With GGA-PBEsol, we obtain for Ba2Cu2Cd2S5 (space group C2/m) a lowest optical phonon at the zone centre (negative if imaginary) of 35.52 cm⁻¹.

With PET-MAD-S 1.6 (machine-learned potential), we obtain for W<sub>2</sub>SiC (space group #44) a lowest optical phonon at the zone centre (negative if imaginary) of 137.2 cm⁻¹.

With r²SCAN, we obtain for Sc2CuAgSn2S6 (space group Cm) (+1% uniaxial strain along [100]) a lowest optical phonon at the zone centre (negative if imaginary) of 26.13 cm⁻¹, a mean electronic relative permittivity of 9.550 and a long-wavelength refractive index (mean over directions) of 3.090.

With GGA-PBEsol, we obtain for Zr<sub>6</sub>Zn<sub>2</sub>AlIn<sub>3</sub> (space group #107) (cell parameters taken from Ti<sub>6</sub>Zn<sub>2</sub>AlIn<sub>3</sub>) a lowest optical phonon at the zone centre (negative if imaginary) of 98.43 cm⁻¹.

Calculations on LaSc<sub>2</sub>F<sub>3</sub>At<sub>6</sub> (space group #8) with rVV10 yield a lowest optical phonon at the zone centre (negative if imaginary) of 44.18 cm⁻¹.

Measurements on unstrained BeO (P63mc) find a thermal conductivity of 2.5 W/(cm K) (approximate). Measurements on unstrained BeO (bromellite, P63mc) find a thermal conductivity of 370 W/(m K) (in the basal plane). Measurements on unstrained BeO (wurtzite, P63mc) find a thermal conductivity of 260 W/(m K). With r²SCAN, we obtain for BeO (space group #136) ((100) in-plane biaxial strain of +1.2%) a lowest optical phonon at the zone centre (negative if imaginary) of 192.5 cm⁻¹, a mean lattice thermal conductivity at 300 K of 171.0 W/(m K), a lattice thermal conductivity across the c axis at 300 K of 134.0 W/(m K), a lattice thermal conductivity along the c axis at 300 K of 245.2 W/(m K) and a mean lattice thermal conductivity at 300 K with a single isotope of each element of 172.5 W/(m K).

With r²SCAN, we obtain for TaVAu<sub>6</sub> (space group #65) a lowest optical phonon at the zone centre (negative if imaginary) of 46.91 cm⁻¹.

Calculations on CdZnSSe (space group #156) (-2.4% biaxial strain in (0001), no Poisson relaxation) with PET-MAD-S 1.6 (machine-learned potential) yield a lowest optical phonon at the zone centre (negative if imaginary) of 23.70 cm⁻¹.

Calculations on BaLaAgS<sub>3</sub> (space group #63) with r²SCAN yield a lowest optical phonon at the zone centre (negative if imaginary) of 48.24 cm⁻¹.

Calculations on In<sub>3</sub>GaAlSb<sub>5</sub> (space group #160) with GGA-PBEsol yield a lowest optical phonon at the zone centre (negative if imaginary) of 26.51 cm⁻¹.

Calculations on Ta<sub>2</sub>Mo<sub>5</sub> (space group #139) with HSE06 yield a lowest optical phonon at the zone centre (negative if imaginary) of 75.37 cm⁻¹.

With PET-OMat-S (machine-learned potential), we obtain for LiYTe<sub>2</sub> (space group #156) a lowest optical phonon at the zone centre (negative if imaginary) of 71.15 cm⁻¹.